Within PBE0-D3(BJ)/SMD//B3LYP-D4 with 12 explicit outer waters, the conversion of [Zr(OH)₂(H₂O)₆]²⁺ to [Zr(C₃H₃O₄)(OH)(H₂O)₅]²⁺ in water with uptake of one C₃H₄O₄ and loss of 2 H₂O (ligand, in any protonation state: malonate) (remark: not checked against measurements, and ωB97M-V/SMD's mean absolute error on binding constants is 1.8 log units) is found to have a log10(K_eq) at T = 25 °C of 2.5.

the conversion of [Sn(OH)₄(H₂O)₂] to [Sn(C₂H₃O₂)(OH)₃(H₂O)₂] in water with uptake of C₂H₄O₂ and release of H₂O (ligand, in any protonation state: acetate) was studied in PBE0-D3(BJ)/SMD//B3LYP-D4 with no outer waters (remark: not checked against measurements, and ωB97M-V/SMD's mean absolute error on binding constants is 8.1 log units), where its log10(K_eq) at T = 25 °C equals 2.6.

Within DLPNO-CCSD(T)/CBS//B3LYP-D4 plus ωB97M-V/SMD solvation with no outer waters, the conversion of [TiF₂(OH)₂(H₂O)₂] to [TiF₃(OH)(H₂O)₂] in water with uptake of HF and release of H₂O (remark: not checked against measurements, and ωB97M-V/SMD's mean absolute error on binding constants is 8.1 log units) is found to have a log10(K_eq) at T = 25 °C of 8.4.

the solution-phase exchange [MoO₂(HPO₄)(OH)(H₂O)₂]⁻ + H₃PO₄ ⇄ [MoO₂(H₂PO₄)₂(OH)(H₂O)]⁻ + H₂O (solvent: water) (ligand, in any protonation state: phosphate) was studied in ωB97M-V/SMD//B3LYP-D4 with 12 explicit outer waters (remark: not checked against measurements, and ωB97M-V/SMD's mean absolute error on binding constants is 1.8 log units), where its log10(K_eq) at T = 25 °C equals 0.0 and its standard reaction free energy ΔG° at 25 °C equals -0.2 kJ mol⁻¹.

Within r2SCAN-D4/SMD//B3LYP-D4 with 12 explicit outer waters, VO(O₂)(H₂O)₄+ + H₂O₂ = VO(H₂O₂)(O₂)(H₂O)₃+ + H₂O (aqueous) (ligand, in any protonation state: peroxide) (remark: not checked against measurements, and ωB97M-V/SMD's mean absolute error on binding constants is 1.8 log units) is found to have a log10(K_eq) at T = 25 °C of -0.2.

Within LC-ωPBE-D3(BJ)/SMD//B3LYP-D4 with no outer waters, the conversion of [WO₂F₂(H₂O)₂] to [WOF₃(OH)(H₂O)] in water with uptake of HF and release of H₂O (remark: not checked against measurements, and ωB97M-V/SMD's mean absolute error on binding constants is 8.1 log units) is found to have a log10(K_eq) at T = 25 °C of 4.2.

[Ge(OH)₆]²⁻ + C₂H₅NO₂ ⇌ [Ge(C₂H₄NO₂)(OH)₅]²⁻ + H₂O in water (ligand, in any protonation state: glycinate) was studied in r2SCAN-D4/SMD//B3LYP-D4 with no outer waters (remark: not checked against measurements, and ωB97M-V/SMD's mean absolute error on binding constants is 8.1 log units), where its log10(K_eq) at T = 25 °C equals 4.6.

Within PBE0-D3(BJ)/SMD//B3LYP-D4 with no outer waters, the conversion of [B(OH)₃] to [B(H₃SiO₄)(OH)₂] in water with uptake of H₄SiO₄ and release of H₂O (ligand, in any protonation state: silicate) (remark: not checked against measurements, and ωB97M-V/SMD's mean absolute error on binding constants is 8.1 log units) is found to have a log10(K_eq) at T = 25 °C of -1.7.